DFT results

Crystal & Symmetry & System & Theory & Bond length S-O (at the defect) [Å] & Net spin moment [μB] \\
\hline
bixbyite diindium trioxide & - & sulfur-on-oxygen substitution, C1 geometry, q = +2 & r2SCAN meta-GGA & 1.681 & 0 \\
wurtzite zinc monoxide & #186 & complex of a copper-on-zinc substitution and a sulfur-on-oxygen substitution, C1 geometry, q = +2 & r2SCAN meta-GGA & 1.664 & 1 \\